PBE0@PBE run on ordered Hf₀.₇₅Zr₀.₂₅O₂ (P1, No. 1), +1% isotropic strain within the (001) plane finished: calculated smallest direct gap = 7.071 eV
SevenNet-0 (machine-learned potential) run on NbTaZr₂N₄ (Pmm2, No. 25) (remark: without LO-TO splitting) finished: highest zone-center phonon = 597 cm-1
PET-OMAD-S+D3(BJ) (machine-learned potential) run on ordered Sc₀.₅Ga₀.₅N (P3m1, No. 156) finished: formation energy = -1.20 eV/atom
HSE06@PBE run on CaCdPI (Pmm2), at 1 GPa finished: calculated band gap = 1.96 eV